Computed values

4H-SiC(0001) with 1 ML of OH (one atop each surface Si), MoF6 adsorbed, 0.98 nm² cell by transition-state theory on rev-vdW-DF2//r2SCAN+rVV10 (remark: not checked against measurements; an electron probably moves on adsorption; on the hexagonally stacked one of this polytype's two terraces) → base-10 logarithm of the rate constant for desorption of the intact molecule in s⁻¹ at 150 °C 12.9